First-principles data

Crystal & Symmetry & Functional & Result \\
\hline
orthorhombic TaNi2Pt & Cmcm, No. 63 & DFT-r2SCAN & electrons per atom (filled shells, Ta 5d) 4.0; band centre from the Fermi level (filled shells, Ta 5d) -3.72 eV; electrons per atom (filled shells, Ni 3d) 8.8; band centre from the Fermi level (filled shells, Ni 3d) -2.27 eV; electrons per atom (filled shells, Pt 5d) 8.9; band centre from the Fermi level (filled shells, Pt 5d) -4.62 eV \\
orthorhombic SrCaCdBiAs & Cmc21, No. 36 & r2SCAN+rVV10 & distance to the next valence band 0.17 eV \\